DFT results

BiSbSeTe<sub>2</sub>, Te-site Br (Br<sub>Te</sub>) (next to 3 Bi) in a sheet, 12.5% Br doping by HSE06 (remark: doubtful) → total spin moment m<sub>s</sub> of the cell 0.500 μ_B, maximum site-projected spin moment 0.051 μ_B
B11 TiAg (space group P4/nmm), Mn substituting for Ti, 1 in 16 by PBEsol → N(E) within ~0.4 eV of E<sub>F</sub> 0.647 states/eV per atom, spin polarisation of the electronic states near the Fermi level 10.36 %, total spin moment m<sub>s</sub> of the cell 3.416 μ_B, maximum site-projected spin moment 3.010 μ_B
NiIn<sub>3</sub> (space group P4<sub>2</sub>/mnm, #136), (100) face, slab thickness = 10.1 Å by r2SCAN → N(E) within ~0.2 eV of E<sub>F</sub> 0.530 states/eV per atom
InAu<sub>3</sub>Sn<sub>3</sub> (space group R-3, #148) by SevenNet-0 (machine-learned potential) → average volume per atom 25.7 Å^3/atom
ZrTiSn (space group P-62m, #189), (10-10) face, slab thickness = 19.3 Å by r2SCAN → work function 3.77 eV
In<sub>2</sub>Ga<sub>2</sub>AlN<sub>5</sub> (space group Cm, #8), neutral O interstitial (O<sub>i</sub>), supercell of 30 atoms by MN15-L → theoretical widest band gap in the vicinity of the Fermi level 1.190 eV, theoretical highest occupied to lowest unoccupied eigenvalue gap 1.190 eV
ScInN<sub>2</sub> (space group P3m1, #156), (11-20) face, slab thickness = 5.3 Å by HSE06 → theoretical smallest valence-to-conduction band gap at the same k-point 1.813 eV
K<sub>2</sub>S<sub>2</sub>O<sub>5</sub> (space group P2<sub>1</sub>/m, #11), (010) face, slab thickness = 9.2 Å by HISS → ionization energy 6.97 eV
La6IrCoPt2 (space group R3), neutral Pt interstitial, 30-atom cell, from the pure elements by SevenNet-l3i5 (machine-learned potential) → energy of formation -2.15 eV
CaMg<sub>5</sub>Sc<sub>4</sub> (space group P4/mmm, #123), neutral Mg vacancy defect (Vac<sub>Mg</sub>) (site 3 of 3), 40-atom host supercell, chemical potentials taken from the elemental phases by r²SCAN+D3(BJ)-ATM → energy of formation 2.01 eV
PbMn<sub>2</sub>Br<sub>6</sub> (space group C2/m, #12) by HISS → maximum site-projected spin moment 4.696 μ_B
orthorhombic WP<sub>2</sub>, W-site Mn (Mn<sub>W</sub>), 1 of 12 replaced by HSE06 → N(E) within ~0.4 eV of E<sub>F</sub> 0.123 states/eV per atom, spin polarisation of the electronic states near the Fermi level -8.83 %, total spin moment m<sub>s</sub> of the cell 1.153 μ_B, maximum site-projected spin moment 2.100 μ_B
YSc2In2N5 (space group I4/mmm), (110) surface, 9.3 Å film by r2SCAN → average nearest-neighbor distance 2.249 Å, geometric slab thickness excluding atomic radii 7.321 Å, shortest nearest-neighbor distance 2.158 Å
Mg<sub>8</sub>ScPt<sub>6</sub> (space group R-3, #148), (10-11) face, slab thickness = 12.3 Å by rVV10 (remark: doubtful: it includes the strain energy of another functional's geometry) → surface energy per unit area 1.30 J m⁻²
Mg<sub>6</sub>Si<sub>2</sub>N (space group Fm-3m, #225), (111) face, slab thickness = 4.9 Å by r2SCAN → surface energy per unit area 0.82 J m⁻²
GeSiO<sub>4</sub> (space group Cmmm, #65), O-site H (H<sub>O</sub>) (next to 1 Ge and 2 Si), 1 of 16 replaced by MACE-MPA-0 (machine-learned potential) → substitution energy E<sub>sub</sub> 4.82 eV
Sr<sub>2</sub>SbBr (space group I4<sub>1</sub>/amd, #141), (101) face, slab thickness = 5.8 Å by HSE12 → CBM depth below vacuum 1.53 eV
YRhAl<sub>4</sub>Ge<sub>2</sub> (space group R-3m, #166), neutral Ge vacancy defect (Vac<sub>Ge</sub>), 32-atom host supercell, chemical potentials taken from the elemental phases by PET-OMAD-S (machine-learned potential) → energy of formation 2.12 eV
BaNi<sub>2</sub>SnSb (space group P4/nmm, #129), (100) face, slab thickness = 4.5 Å by PBEsol+DMFT → largest paramagnetic-state d-shell local moment at long times 0.136 μ_B, max. d-shell μ<sub>inst</sub> 0.974 μ_B, quasiparticle mass enhancement 1.321
Ru<sub>2</sub>NiAgAl<sub>6</sub> (space group C2, #5), Al-site Zn (Zn<sub>Al</sub>) (site 4 of 6), 1 of 18 replaced by r2SCAN → lattice constant a 4.426 Å, unit-cell edge length b 14.14 Å, cell length c 4.428 Å, average of the 14 shortest interatomic distances from the doping site 2.820 Å, relative variation of the volume per atom 0.149 %
RhCu<sub>2</sub>Al<sub>4</sub> (space group Cmmm, #65), neutral Al vacancy defect (Vac<sub>Al</sub>) (12-fold site), 42-atom host supercell, chemical potentials taken from the elemental phases by r²SCAN+D3(BJ)-ATM (remark: doubtful) → energy of formation 2.07 eV
BaTiV<sub>2</sub>O<sub>8</sub> (space group C2/m, #12), neutral vanadium-on-Ti antisite defect, supercell of 48 atoms by HSE06 (remark: doubtful) → theoretical widest band gap in the vicinity of the Fermi level 2.691 eV
Pd<sub>3</sub>AgCuAu<sub>3</sub>In<sub>4</sub> (space group P3m1, #156) by PBEsol → average volume per atom 17.0 Å^3/atom
RhNi2Te6 (space group P-31m), (11-20) surface, 10.1 Å film by r2SCAN → N(E) within ~0.2 eV of E<sub>F</sub> 0.527 states/eV per atom
Mg<sub>4</sub>RhNi (space group I422, #97), neutral Ni-on-Mg antisite defect (Ni<sub>Mg</sub>), supercell of 24 atoms by HSE06 → N(E) within ~0.4 eV of E<sub>F</sub> 0.375 states/eV per atom
Zr4AuAs (space group P4/mcc), (101) surface, 8.4 Å film by SevenNet-0 (machine-learned potential) → surface energy per unit area 1.29 J m⁻²
MgP2 (space group P43212), Te substituting for P (site 1 of 2), 1 in 32 by HSE06 (remark: doubtful: the k-mesh, or the interpolation on it, may be too coarse) → theoretical widest band gap in the vicinity of the Fermi level 1.563 eV
HfZrN<sub>2</sub> (space group P-6m2, #187) by r2SCAN → N(E) within ~0.4 eV of E<sub>F</sub> 0.245 states/eV per atom
Si<sub>8</sub>Ge<sub>3</sub>Sn<sub>5</sub> (space group P1, #1), Si-site Pb (Pb<sub>Si</sub>) (site 5 of 8), 1 of 16 replaced by B1WC → theoretical widest band gap in the vicinity of the Fermi level 0.667 eV, theoretical highest occupied to lowest unoccupied eigenvalue gap 0.667 eV
Ca<sub>2</sub>Au<sub>2</sub>Al, (100) slab, ~15 Å thick, indexed on the ordered crystal's axes, outermost Au replaced by Cu by r2SCAN → N(E) within ~0.2 eV of E<sub>F</sub> 0.486 states/eV per atom
MgHg<sub>3</sub>Se<sub>2</sub>Te<sub>2</sub> (space group Pmm2, #25), Se-site Sb (Sb<sub>Se</sub>) (next to 4 Hg), 1 of 8 replaced by PET-OMat-S (machine-learned potential) → substitution energy E<sub>sub</sub> 0.91 eV
Fe<sub>4</sub>Rh<sub>5</sub>Zn (space group P4/mmm, #123), (110) face, slab thickness = 4.2 Å by HSEsol (remark: doubtful: it includes the strain energy of another functional's geometry) → surface energy per unit area 2.33 J m⁻²